Computed values

1. Pca2_1 HfO2 (100) slab in vacuum (6 cation layers), polar axis [001], bare (1×2) slab, 2 Al on Hf sites and 1 oxygen vacancy per 51 Å², dopants in the 2nd cation layer: r2SCAN+rVV10 (remark: not checked against measurements; the doped film is only metastable) site-averaged aluminum effective coordination number 4.0, mean Al–ligand bond length 1.790 Å, average Bader charge on the aluminum atoms 2.49 e, closest Al···Al contact distance 4.65 Å, minimum Al–oxygen vacancy separation 2.56 Å, average change in bond vectors far from the dopants 0.03 Å
2. Pca2_1 ZrO2 (100) slab in vacuum (6 cation layers), polar axis c, 1×2 cell, bare, doped with 1 Al for Zr and 1 interstitial H per 51 Å² cell, dopants in the middle layers: r2SCAN+rVV10 (remark: not checked against measurements; the doped film is only metastable) site-averaged aluminum effective coordination number 6.0, mean Al–ligand bond length 1.931 Å, average Bader charge on the aluminum atoms 2.52 e, shortest d(Al–H) 2.24 Å, average change in bond vectors far from the dopants 0.05 Å